## InₓGa₁₋ₓAs (x = 0.8125)/InAs₁₋ₓSbₓ (x = 0.5625) heterostructure on GaSb(001)
HSE06 + spin-orbit coupling results
remark: a layer has next to no gap
conduction band lineup (InAs₀.₄₃₇₅Sb₀.₅₆₂₅ measured from In₀.₈₁₂₅Ga₀.₁₈₇₅As): 0.271 eV
valence band lineup (In₀.₈₁₂₅Ga₀.₁₈₇₅As measured from InAs₀.₄₃₇₅Sb₀.₅₆₂₅): -0.476 eV
computed band gap E_g of In₀.₈₁₂₅Ga₀.₁₈₇₅As: 0.221 eV
computed band gap E_g of InAs₀.₄₃₇₅Sb₀.₅₆₂₅: 0.017 eV

## 1L MoSi₂N₄ supported on NbS₂
r2SCAN+rVV10 results
unrelaxed separation energy per unit area: 0.329 J/m²
interlayer distance: 3.278 Å
contact work function: 6.282 eV
vacuum level shift on adding the 2D layer: -0.828 eV

## FeP₂(101) deposited on BaMoO₄(001)
r2SCAN+rVV10 results
work of interfacial separation: 0.75 J/m²
shortest film–substrate distance: 2.06 Å
interface dipole potential step ΔV: 0.89 eV

## Cu(001) coating on LaOBr(001)
r2SCAN+rVV10 results
remark: this method failed a lab check: a work of adhesion's change between two substrates
work of separation (WoS): 0.44 J/m²
work of adhesion (capped at twice the metal surface energy): 0.44 J/m²
angle of contact: 142 deg

## substitutional Pd on the Ni site at the NiSi(010)/Si(001) interface, 1.69×10¹⁴/cm²
DFT-r2SCAN results
remark: an idealized interface; this method failed its lab check
n-type Schottky barrier height: 0.50 eV
p-type Schottky barrier height: 0.28 eV

## Fm-3m Pt(100) on Pnnm In4Te3(010)
r2SCAN+rVV10 with HSE06 band edges results
remark: this method failed a lab check: a barrier's change between two metals on one substrate
Schottky barrier to the conduction band: 0.20 eV
Schottky barrier to the valence band: 0.26 eV

## Co(0001) on LaInO3(001) (orthorhombic perovskite structure)
r2SCAN+rVV10 results
remark: this method failed a lab check: a work of adhesion's change between two substrates
work of separation (WoS): 1.77 J/m²
work of adhesion (capped at twice the metal surface energy): 1.77 J/m²
angle of contact: 108 deg

## P63/mmc Ta4AlC3(0001) on Pnma PtSi(101)
r2SCAN+rVV10 results
work of interfacial separation: 4.24 J/m²
shortest film–substrate distance: 2.56 Å
ΔΦ (Ta₄AlC₃ relative to PtSi): -0.16 eV

## Ag(111) on Ti-ended Ti2SC(0001) (211 MAX structure)
r2SCAN+rVV10 results
work of separation (WoS): 3.26 J/m²
work of adhesion (capped at twice the metal surface energy): 2.48 J/m²
angle of contact: 0 deg
interfacial distance: 2.46 Å

## amorphous SiO₂/largely crystalline HfO₂ with a layer of Dy oxide at 3.6×10¹⁴ cations/cm²
r2SCAN with HSE06's opening results
remark: a learned potential made the glass; this method failed its lab check; 4f levels left out
computed VBM-to-CBM gap of the slab: 4.976 eV

## CaₓPb₁₋ₓHfO₃ (x = 0.5)/PbHfₓTi₁₋ₓO₃ (x = 0.25) heterostructure on KNbO₃(001)
a dielectric-dependent hybrid + spin-orbit coupling results
valence band lineup (Ca₀.₅Pb₀.₅HfO₃ measured from PbHf₀.₂₅Ti₀.₇₅O₃): 0.059 eV
computed band gap E_g of Ca₀.₅Pb₀.₅HfO₃: 4.343 eV
computed band gap E_g of PbHf₀.₂₅Ti₀.₇₅O₃: 2.497 eV

## InₓGa₁₋ₓAs (x = 0.625)/InP heterostructure on InP(001)
HSE06 + spin-orbit coupling results
conduction band lineup (InP measured from In₀.₆₂₅Ga₀.₃₇₅As): 0.377 eV
valence band lineup (In₀.₆₂₅Ga₀.₃₇₅As measured from InP): 0.472 eV
computed band gap E_g of In₀.₆₂₅Ga₀.₃₇₅As: 0.536 eV
computed band gap E_g of InP: 1.384 eV

## P6/mmm LaCu2(10-10) on F-43m TiPtGe(110)
r2SCAN+rVV10 results
remark: this method failed a lab check: work of separation
work of interfacial separation: 3.30 J/m²

## hexagonal NbN(101̄1) deposited on MgNb₂O₆(100)
r2SCAN+rVV10 results
remark: this method failed a lab check: work of separation
work of interfacial separation: 2.86 J/m²

## CaSe(100) deposited on SrP(101̄0)
r2SCAN+rVV10 results
work of interfacial separation: 0.85 J/m²
shortest film–substrate distance: 2.85 Å
interface dipole potential step ΔV: 0.18 eV

## La₂SiO₅(100) contacted by NbGe₂(101̄0)
r2SCAN+rVV10 with HSE06 band edges results
remark: this method failed a lab check: a barrier's change between two metals on one substrate
Schottky barrier to the conduction band: 2.18 eV
Schottky barrier to the valence band: 4.06 eV